{"compound": "one W atom on free-standing intact monolayer h-BN under 2% biaxial tension", "method": "r2SCAN+rVV10", "remark": "not checked against measurements; the top is a crossing of two electronic states; assumes that the spin changes freely", "penetration barrier through the sheet from the landing site [eV]": 4.11}
{"compound": "single Cs atom on freestanding 1H-MoS2 monolayer with one S vacancy in the top S layer", "method": "HSE06+rVV10 on r2SCAN+rVV10 geometries", "remark": "not checked against measurements", "ΔE‡ for downward passage through the sheet, relative to the landing site on the upper face [eV]": 11.19, "out-of-plane diffusion barrier across the sheet from the bottom side, from the landing site [eV]": 10.83}
{"compound": "one Fe atom on unsupported monolayer 1H-MoS2 with a 21.8° tilt boundary of pentagon-heptagon pairs, Mo-Mo bonded", "method": "HSE06+rVV10 on r2SCAN+rVV10 geometries", "remark": "not checked against measurements; leaving the opening costs more", "penetration barrier through the sheet from the landing site [eV]": 0.91}
{"compound": "1T-TiS2 monolayer, free-standing, with adjacent upper-face and lower-face S vacancies at minimum separation and one Ni atom", "method": "RPBE on r2SCAN+rVV10 geometries", "remark": "not checked against measurements; the empty opening is metastable; a trap on the path costs more to leave", "penetration barrier through the sheet from the landing site [eV]": 0.99}
{"compound": "isolated Ti atom on substrate-free 1H-WS2 single layer with a same-side S vacancy pair on nearest-neighbour sites of the upper face", "method": "r2SCAN+rVV10", "remark": "not checked against measurements", "ΔE‡ for downward passage through the sheet, relative to the landing site on the upper face [eV]": 4.01, "out-of-plane diffusion barrier across the sheet from the bottom side, from the landing site [eV]": 1.81}
{"compound": "single Ir adatom on free-standing pristine monolayer 1H-MoS2 under 2% biaxial tensile strain", "method": "rev-vdW-DF2 on r2SCAN+rVV10 geometries", "remark": "not checked against measurements", "penetration barrier through the sheet from the landing site [eV]": 2.02}
{"compound": "one Pt atom on free-standing intact monolayer h-BN under 6% biaxial tension", "method": "rev-vdW-DF2 on r2SCAN+rVV10 geometries", "remark": "not checked against measurements", "penetration barrier through the sheet from the landing site [eV]": 3.65}
{"compound": "Fe adatom on free-standing 1H-WSe2 monolayer with a WSe_3 vacancy cut from the upper face, one W removed with three of its Se neighbours", "method": "rev-vdW-DF2 on r2SCAN+rVV10 geometries", "remark": "not checked against measurements; the top is a crossing of two electronic states; assumes that the spin changes freely; leaving the opening costs more", "ΔE‡ for downward passage through the sheet, relative to the landing site on the upper face [eV]": 0.23, "out-of-plane diffusion barrier across the sheet from the bottom side, from the landing site [eV]": 0.08}
{"compound": "one Sb atom on free-standing monolayer graphene with three missing atoms forming a trivacancy", "method": "r2SCAN+rVV10", "remark": "not checked against measurements; leaving the opening costs more", "penetration barrier through the sheet from the landing site [eV]": 1.67}
{"compound": "one Sn atom on free-standing pristine monolayer 1T-PtSe2", "method": "rev-vdW-DF2 on r2SCAN+rVV10 geometries", "remark": "not checked against measurements; a trap on the path costs more to leave", "penetration barrier through the sheet from the landing site [eV]": 1.55}
{"compound": "one Mg atom on free-standing graphene with a four-atom hole (one C and its three neighbours) whose 6 rim atoms each carry one H", "method": "r2SCAN+rVV10", "remark": "not checked against measurements; assumes that the spin changes freely", "penetration barrier through the sheet from the landing site [eV]": 1.01}
{"compound": "1T-PtS2 monolayer, free-standing, with adjacent upper-face and lower-face S vacancies at minimum separation and one K atom", "method": "HSE06+rVV10 on r2SCAN+rVV10 geometries", "remark": "not checked against measurements; the empty opening is metastable", "penetration barrier through the sheet from the landing site [eV]": 3.58}
{"compound": "free-standing h-BN monolayer with one B vacancy and one Li adatom, at 2% biaxial tensile strain", "method": "RPBE on r2SCAN+rVV10 geometries", "remark": "not checked against measurements; leaving the opening costs more", "penetration barrier through the sheet from the landing site [eV]": 1.37}
{"compound": "isolated Rh atom on substrate-free 1H-WS2 single layer with a same-side S vacancy pair on nearest-neighbour sites of the upper face", "method": "r2SCAN+rVV10", "remark": "not checked against measurements", "ΔE‡ for downward passage through the sheet, relative to the landing site on the upper face [eV]": 3.90, "out-of-plane diffusion barrier across the sheet from the bottom side, from the landing site [eV]": 1.90}
{"compound": "single Ru atom on free-standing ML 1H-WS2 with one empty S column", "method": "HSE06+rVV10 on r2SCAN+rVV10 geometries", "remark": "not checked against measurements; the saddle is unconfirmed", "penetration barrier through the sheet from the landing site [eV]": 3.62}
{"compound": "1T-HfSe2 monolayer, free-standing, with adjacent upper-face and lower-face Se vacancies at minimum separation and one Bi atom", "method": "HSE06+rVV10 on r2SCAN+rVV10 geometries", "remark": "not checked against measurements; may not be converged; the empty opening is metastable; leaving the opening costs more", "penetration barrier through the sheet from the landing site [eV]": 1.75}
{"compound": "one Sc atom on free-standing graphene with a four-atom hole (one C and its three neighbours)", "method": "RPBE on r2SCAN+rVV10 geometries", "remark": "not checked against measurements; a trap on the path costs more to leave; leaving the opening costs more", "penetration barrier through the sheet from the landing site [eV]": 0.18}
{"compound": "single Ta atom on free-standing ML h-BN with an B-rich 5-7 tilt grain boundary (B-B bonds, misorientation 21.8°)", "method": "RPBE on r2SCAN+rVV10 geometries", "remark": "not checked against measurements", "ΔE‡ for downward passage through the sheet, relative to the landing site on the upper face [eV]": 2.17, "out-of-plane diffusion barrier across the sheet from the bottom side, from the landing site [eV]": 2.17}
{"compound": "isolated Sb atom on substrate-free 1H-WS2 single layer with a same-side S vacancy pair on nearest-neighbour sites of the upper face", "method": "rev-vdW-DF2 on r2SCAN+rVV10 geometries", "remark": "not checked against measurements", "ΔE‡ for downward passage through the sheet, relative to the landing site on the upper face [eV]": 6.92, "out-of-plane diffusion barrier across the sheet from the bottom side, from the landing site [eV]": 4.23}
{"compound": "one Se atom on free-standing graphene with a single C vacancy", "method": "rev-vdW-DF2 on r2SCAN+rVV10 geometries", "remark": "r2SCAN+rVV10 missed the one such barrier measured; only between two bound sites, not for getting free; partly strain, at r2SCAN+rVV10's lattice constant", "penetration barrier through the sheet from the landing site [eV]": 4.04}
{"compound": "single Cu atom on free-standing 1H-MoS2 monolayer with a double O_S substitution at one S column", "method": "HSE06+rVV10 on r2SCAN+rVV10 geometries", "remark": "not checked against measurements", "penetration barrier through the sheet from the landing site [eV]": 3.81}
{"compound": "one Nb atom on a free-standing pristine TaS2 monolayer with the trigonal prismatic 1H structure", "method": "r2SCAN+rVV10 on rev-vdW-DF2 geometries", "remark": "not checked against measurements; noisy, as this method makes the sheet falsely magnetic", "penetration barrier through the sheet from the landing site [eV]": 3.23}
{"compound": "single V atom on freestanding 1H-WSe2 monolayer with one Se vacancy in the top Se layer", "method": "HSE06+rVV10 on r2SCAN+rVV10 geometries", "remark": "not checked against measurements; from below, a trap on the path costs more to leave", "ΔE‡ for downward passage through the sheet, relative to the landing site on the upper face [eV]": 3.30, "out-of-plane diffusion barrier across the sheet from the bottom side, from the landing site [eV]": 1.22}
{"compound": "isolated In atom on unsupported graphene with a divacancy whose rim has 4 C sites occupied by O", "method": "rev-vdW-DF2 on r2SCAN+rVV10 geometries", "remark": "not checked against measurements", "penetration barrier through the sheet from the landing site [eV]": 2.98}